1. Si-N bond-breaking reaction in wet etching of silicon nitride by aqueous F⁻ (cluster model SiF$_3$-NHSiH$_3$), 6 further explicit waters, etchant at 1 mol/L, associative path: LC-ωPBE-D3(BJ)/SMD//B3LYP-D4 (remark: this method missed its lab check; another path, with a much lower barrier, may be taken instead; ωB97M-V's Si-N barriers are far below those from measured etch rates) Gibbs energy barrier at 25 °C (largest rise from the reactants or any minimum reached first) 28.7 kJ/mol, log10 of the Eyring rate per bond in s⁻¹ (25 °C, 1 mol/L of etchant) 7.8
2. Si-Cl bond cleavage in Si(SiH$_3$)$_3$-Cl (cluster model of halogen-etched Si) by aqueous HF$_2$⁻, 6 further explicit waters, etchant at 1 mol/L, associative path: PBE0-D3(BJ)/SMD//B3LYP-D4 (remark: this method missed its lab check; rough, as its top isn't a saddle) Gibbs energy barrier at 25 °C (largest rise from the reactants or any minimum reached first) 44.0 kJ/mol, log10 of the Eyring rate per bond in s⁻¹ (25 °C, 1 mol/L of etchant) 5.1
3. the aqueous cleavage of the Ge-H bond of GeH(GeH3)2-H (a cluster model of germanium) by NH2O⁻, 3 further explicit waters, etchant at 1 mol/L, associative path: r²SCAN-D4/SMD//B3LYP-D4 (remark: this method missed its lab check; ωB97M-V's barriers for Ge and SiGe are far above those from measured etch rates) Gibbs energy barrier at 25 °C (largest rise from the reactants or any minimum reached first) 108.0 kJ/mol, log10 of the Eyring rate per bond in s⁻¹ (25 °C, 1 mol/L of etchant) -6.1
4. aqueous cleavage of the Ge-F bond of Ge(OH)3-F by F⁻, 3 further explicit waters, etchant at 1 mol/L, associative path: PBE0-D3(BJ)/SMD//B3LYP-D4 (remark: this method missed its lab check) Gibbs energy barrier at 25 °C (largest rise from the reactants or any minimum reached first) 30.0 kJ/mol, log10 of the Eyring rate per bond in s⁻¹ (25 °C, 1 mol/L of etchant) 7.5
5. aqueous Y-O scission with OH⁻ as the etching species (Y(OH)F(H$_2$O)-OY(OH)$_2$(H$_2$O) cluster for Y$_2$O$_3$), 3 further explicit waters, etchant at 1 mol/L, hydrolysis: LC-ωPBE-D3(BJ)/SMD//B3LYP-D4 (remark: this method missed its lab check; the metal has fewer neighbors than in many solids, so may react far more easily than its film; the metal may hold too few waters; ωB97M-V's barriers on metals are below measured ones; forms with a further bridge, which can be much lower, were left out) Gibbs energy barrier at 25 °C (largest rise from the reactants or any minimum reached first) 33.4 kJ/mol, log10 of the Eyring rate per bond in s⁻¹ (25 °C, 1 mol/L of etchant) 6.9